Computed values

## tetragonal BaSe2 (I4/mcm)
r2SCAN+rVV10 results
calculated density: 5.25 g/cc
energy above the lowest-energy combination of other phases: 12 meV per atom
cohesive energy of the solid: 4.17 eV/atom
observed: BaSe2 (ThC2 type, C2/c): density 4.94 g/cm³ (X-ray diffraction)

## orthorhombic LaBiO2Te (Cmcm)
r2SCAN+rVV10 results
magnetic moment: 0.00 μB per atom

## tetragonal CaAl2S4 (I-4), compare: structure
RPBE results
RPBE equilibrium volume: 25.64 Å3/atom
E_form (GGA-RPBE): -1.337 eV/atom

## ZnNi(CN)4 (Cmcm), no spin
DFT-r2SCAN results
E_f: 0.22 eV/atom

## hexagonal ScIrGe (P-62m)
r2SCAN+rVV10 results
magnetic moment: 0.00 μB per atom

## monoclinic RbNa(IO3)2 (P21/c)
DFT-r2SCAN results
magnetic moment: 0.00 μB per atom

## cubic Ag3PO4
the Wannier-Mott model (on r2SCAN's masses and permittivity) results
a_exc (Wannier-Mott): 7.1 angstrom
excitonic binding energy EB from the Mott–Wannier model: 0.246 eV

## Sc3SbO6 (P-3)
G0W0 from r2SCAN results
minimum direct G0W0 band gap (r2SCAN starting point): 5.66 eV
energy difference between the lowest direct and fundamental quasiparticle gaps (G₀W₀, r²SCAN starting point): 0.46 eV

## LaAgZnAsP (P3m1)
DFT-r2SCAN results
electronic part of the relative permittivity (εel): 15.11
minimum optical phonon frequency at q = 0: 64 cm-1
ω_max(Γ) with LO–TO splitting: 280 cm-1

## orthorhombic ZnHCl (P212121)
r2SCAN+rVV10 results
calculated density: 3.20 g/cc
energy above the lowest-energy combination of other phases: 39 meV per atom
cohesive energy of the solid: 2.45 eV/atom

## cubic NiBeSi (F-43m)
DFT-r2SCAN results
resistivity ρ at 300 K: 16.2 μΩ-cm

## monoclinic Ge4Te3I2 (Cm)
r2SCAN+D4 results
E_f: -0.11 eV/atom

## cubic KSrTiNbO6 (F-43m)
r2SCAN+rVV10 results
E_f: -3.16 eV/atom

## monoclinic TlBSe3 (Cc)
r2SCAN+rVV10 results
calculated density: 6.25 g/cc
energy above the lowest-energy combination of other phases: -2 meV per atom
cohesive energy of the solid: 3.64 eV/atom

## Cs2PdCl4F (I4/mmm)
DFT-r2SCAN results
E_f: -1.69 eV/atom

## rhombohedral K3Cu3As2 (R-3m), temperature: 600, bands: hse06, doping: 20
Boltzmann transport at a constant relaxation time (r2SCAN's bands fitted to HSE06's, with spin-orbit coupling) results
p-type Seebeck coefficient S (CRTA, p = 10²⁰ cm⁻³, T = 600 K): 357 μV/K
conductivity effective mass at a hole concentration of 10²⁰ cm⁻³ and 600 K: 1.35 m₀
Fermi surface complexity factor at 600 K for a hole concentration of 10²⁰ cm⁻³: 4.6
p-type PF_max (600 K, τ = 10 fs): 50.7 μW/(cm K²)
peak thermoelectric power factor (PF) for holes along the most favourable axis at 600 K with a constant relaxation time of 10 fs: 81.0 μW/(cm K²)
thermoelectric power factor (PF) anisotropy ratio, best/worst axis, with hole doping optimised for the best axis (T = 600 K): 2.3